Simulation summary

DFT-r2SCAN gives a (100) slab of iron ditelluride (#205) (Te-terminated, with Fe beneath) a surface formation energy of 0.31 J/m2.
DFT-r2SCAN predicts that a (001) slab of LaPtSi₂ (#63) (LaPtSi₂-terminated, with LaPtSi₂ beneath) has a surface formation energy of 1.23 J/m2.
DFT-r2SCAN gives a (100) slab of Ba₃Nb₅O₁₅ (#127) (terminated by O (out of NbO₂), with NbO beneath) a surface formation energy of 1.13 J/m2.
DFT-r2SCAN gives a (100) slab of Sc₄SeS₅ (#12) (Sc-terminated, with 2 S beneath) a surface formation energy of 0.53 J/m2.
DFT-r2SCAN predicts that a (100) slab of La₅Ni₂Al₃ (#63) (La-terminated, with Al beneath) has a surface formation energy of 0.97 J/m2.
DFT-r2SCAN gives the (010) surface of TiRu3O8 (Immm) (ending in O over O and TiRu3O4) a surface formation energy of 1.00 J/m2.
DFT-r2SCAN predicts that the (111) surface of LaGaOS2 (Pbcm) (ending in GaS2 over O) has a surface formation energy of 0.64 J/m2.
DFT-r2SCAN predicts that a (131) slab of Ti₃AuAl₂ (#65) (Ti₃AuAl₂-terminated, with Ti₃AuAl₂ beneath) has a surface formation energy of 1.74 J/m2.
r2SCAN+rVV10 gives a (111) slab of antifluorite rubidium oxide (Rb-terminated, with O beneath) (remark: The ionisation energy lies outside the usual range, so it may be wrong) a surface formation energy of 0.28 J/m2.
DFT-r2SCAN predicts that a (100) slab of Ca₂Pd₂Ge (#43) (terminated by half a layer of Ge, with CaPd beneath) has a surface formation energy of 1.04 J/m2.
DFT-r2SCAN predicts that a (010) slab of LaAsS₃ (#33) (S-terminated, with 2 S beneath) has a surface formation energy of 0.49 J/m2.
r2SCAN+rVV10 predicts that a (100) slab of Ba₂InAlSe₅ (#36) (Ba₂InAlSe₅-terminated, with Ba₂InAlSe₅ beneath) has a surface formation energy of 0.64 J/m2.
DFT-r2SCAN gives a (111) slab of lithium orthogermanate (#63) (O-terminated, with Li and 2 Li beneath) a surface formation energy of 0.95 J/m2.
DFT-r2SCAN predicts that the (010) surface of Pr5Ni6In11 (Cmmm) (ending in In over 2 Pr) has a surface formation energy of 1.16 J/m2.
DFT-r2SCAN gives a (100) slab of LaPd₂Ga₂ (#129) (LaPd₂Ga₂-terminated, with LaPd₂Ga₂ beneath) a surface formation energy of 1.16 J/m2.
DFT-r2SCAN predicts that a (001) slab of Sc₅Ge₂Te₂ (#64) (terminated by half a layer of ScTe₂, with Ge beneath) has a surface formation energy of 1.06 J/m2.
r2SCAN+rVV10 predicts that a (010) slab of C₂H₇GdO₈S (#2) (terminated by H (out of HO), with C (out of CH₂O), H₂O (out of CH₂O), H, C, O (out of HO) and H beneath) has a surface formation energy of 0.29 J/m2.
DFT-r2SCAN predicts that the (20-1) surface of Sr2Bi2O2Se3 (C2/m) (ending in Se over Bi) has a surface formation energy of 0.28 J/m2.
DFT-r2SCAN gives a (011) slab of Zn₂NiO₄ (#74) (terminated by half a layer of Ni, with Zn beneath) a surface formation energy of 1.67 J/m2.
r2SCAN+U predicts that the (100) surface of FeIn3Ti2O10 (P21) (ending in O over O and 2 O) has a surface formation energy of 1.21 J/m2.
DFT-r2SCAN predicts that the (21-34) surface of ZrNb3O6 (R-3) (ending in ZrNb3O6 over ZrNb3O6) has a surface formation energy of 1.48 J/m2.
DFT-r2SCAN predicts that a (101̄0) slab of Ba₃Rh(CN)₃ (#176) (N-terminated, with Ba beneath) has a surface formation energy of 0.48 J/m2.
r2SCAN+U predicts that a (001) slab of CaTiF₅ (#15) (terminated by half a layer of CaF, with F beneath) has a surface formation energy of 0.77 J/m2.
r2SCAN+rVV10 gives a (001) slab of Ge₂AsTe₄ (#12) (Te-terminated, with Ge beneath) a surface formation energy of 0.36 J/m2.